First-principles data

crystal  space group  system  method  remark  result
BaLaPd2  Pmmn  -  r2SCAN+rVV10  -  bulk modulus 40 GPa
cubic Hg<sub>7</sub>SnAs<sub>4</sub>I<sub>6</sub>(111) slab  P2<sub>1</sub>3  -  r2SCAN+rVV10  may be polar  surface energy 0.54 J/m²
orthorhombic LaMgSi  Pnma  -  r2SCAN  -  formation energy -0.57 eV per atom
BaSr2Fe2O6  I4/mmm  -  r2SCAN+U  -  magnetic moment 0.00 μB per atom
Ta29AsN50  Amm2  (010) surface  r2SCAN  -  ionization energy 5.08 eV
CaLaCoNiAl4  P21/m  -  r2SCAN  -  shear modulus 43 GPa; Young's modulus 106 GPa
tetragonal RbLiSe  P4/nmm  -  r2SCAN+rVV10  -  formation energy -1.39 eV per atom
RbLaZn2Sb2O  P4/nmm  -  r2SCAN+rVV10  -  formation energy -1.28 eV per atom